compound	system	theory	remark	energy with respect to AbA BcA stacking [meV per unit cell]	distance from the top atomic plane of the lower layer to the bottom atomic plane of the upper layer [angstrom]
parallel bilayer of HfS2 on H-MoTe2 midway between AbA BcA and AbA CaB stacking	sites lettered from the bottom, anions in capitals, strained to a common lattice	optB86b-vdW	not checked against measurements; rough, as the gap is nearly or fully closed; sensitive to the choice of valence shells	29.02	3.327